| Compound | Symmetry | Case | Theory | Remark | eQV_zz/h at the ¹⁷O nucleus [MHz] | net unpaired spin inside the atomic Voronoi polyhedron [electrons] |
|---|---|---|---|---|---|---|
| α-Al2O3 | - | nearest-neighbor v_Al–Hf_Al pair, charge +1, spin 3/2, about C1 symmetry, nucleus: O with 3 Al at 1.89 to 1.95 Å, 3.23 Å from the atom with the most spin | r2SCAN on HSE06 geometries | the ground state is unsure | -11.9 | 0.733 |
| HfO2 | Pca21 | Ti on Hf's site next to interstitial O, charge +1, spin 1/2, about C1 symmetry, nucleus: O with 3 Hf at 2.06 to 2.14 Å, 2.59 Å from the atom with the most spin | r2SCAN on HSE06 geometries | this charge is never the stable one; the electron may be partly the host's own | 2.18 | 0.027 |